1. the first transition state in the aqueous cleavage of the In-P bond of In(OH)2(H2O)-PH2 (a cluster model of InP) by HF, 6 further explicit waters, etchant at 1 mol/L, a path on which the metal first binds the new group; at this point: H transfer: ωB97M-V/SMD//B3LYP-D4 In-P WBO (bond to leaving group) 0.73, IAO partial charge of the central In 1.42 e, leaving P atom charge (IAO) 0.00 e
2. INT-2 in the H2O2-driven aqueous oxidation of the In-P bond of In(OH)2(H2O)-PH2 representing InP, 3 further explicit waters, etchant at 1 mol/L, multistep oxidation; at this point: with the bond whole and a new group other than water on the metal after the oxidant has split: ωB97M-V/SMD//B3LYP-D4 In-P WBO (bond to leaving group) 0.68, IAO partial charge of the central In 1.37 e, leaving P atom charge (IAO) 0.84 e